Computed values

HSE06 run on AlGeSi3Te in R-3m, no. 166 finished: theoretical band gap = 1.3 eV
r²SCAN run on metaboric acid in P1, no. 1 finished: energy of formation = -2.0 eV per atom [observed: HBO2 (phase not stated): formation enthalpy -794.25 kJ/mol (298.15 K)]
r²SCAN run on Nb3YO6 in Cm, no. 8 finished: shear modulus = 67 GPa, Young's modulus = 170 GPa
r²SCAN run on Be3Au2(010) in Cmcm, no. 63 finished: surface energy = 0.9 J/m²